First-principles data

formula & system & theory & remark & result \\
\hline
beta-silicon nitride & substitutional Pd impurity at the Si site (Pd$_{\mathrm{Si}}$), charge state -2, S = 1, approximately Cs symmetry & r2SCAN on HSE06 geometries & - & total spin population on the N atoms 0.72 electrons; total spin population on the Pd atoms 1.19 electrons; total spin population on the Si atoms 0.08 electrons \\
zircon-type ZrSiO$_{4}$ & substitutional N impurity at the O site (N$_{\mathrm{O}}$), defect charge +2, electron spin 1/2, point symmetry ~C1 & DD-PBE0 on HSE06 geometries & a lower, rearranged state exists & total spin population on the N atoms 0.81 electrons; total spin population on the O atoms 0.19 electrons; total spin population on the Si atoms 0.01 electrons; total spin population on the Zr atoms 0.00 electrons \\